First-principles data

formula	space group	system	method	result	measured
SrLa2Rh4Ge3	P-4m2	-	r²SCAN	density 8.13 g/cm³; energy above competing phases 131 meV/atom; cohesive energy 5.08 eV/atom; states at Fermi level 0.55 per eV per atom	-
Li2CN2	I4/mmm	-	r²SCAN	density 1.54 g/cm³; cohesive energy 4.83 eV/atom	density = 1.51 g/cm³ (tetragonal)
HfIr2Zn	Fm-3m	-	r²SCAN	density 16.93 g/cm³; cohesive energy 6.32 eV/atom; states at Fermi level 0.075 per eV per atom	-
MnZr2N3	Immm	no spin	r²SCAN	density 7.12 g/cm³; cohesive energy 6.20 eV/atom; states at Fermi level 0.29 per eV per atom	-
HgBeTe2	I-42d	-	r²SCAN+rVV10	density 6.94 g/cm³; energy above competing phases 13 meV/atom; cohesive energy 2.69 eV/atom	-
Sc2Mg4Co	I4/mmm	-	r²SCAN	density 2.81 g/cm³; energy above competing phases 8 meV/atom; cohesive energy 2.93 eV/atom; states at Fermi level 0.36 per eV per atom	-
Bi2Al4Se7	P-1	no spin	r²SCAN	density 4.73 g/cm³; cohesive energy 3.52 eV/atom	-
PrRh2Zn4	P4_2/mnm	-	r²SCAN	density 8.58 g/cm³; energy above competing phases 4 meV/atom; states at Fermi level 0.39 per eV per atom	-
Cs2ZrAs2O8	Pnma	-	r²SCAN	density 3.79 g/cm³; energy above competing phases 92 meV/atom; cohesive energy 4.83 eV/atom	-
CaSc2O4	Pnma	-	r²SCAN	density 3.92 g/cm³; energy above competing phases -17 meV/atom; cohesive energy 6.76 eV/atom	density = 3.89 g/cm³
GaCrTe3	R-3	-	r²SCAN+rVV10	density 5.87 g/cm³; energy above competing phases 89 meV/atom; cohesive energy 3.19 eV/atom; states at Fermi level 0.05 per eV per atom	-
Ti4C3Bi	R-3m	-	r²SCAN	density 6.92 g/cm³; energy above competing phases 67 meV/atom; cohesive energy 6.25 eV/atom; states at Fermi level 0.48 per eV per atom	-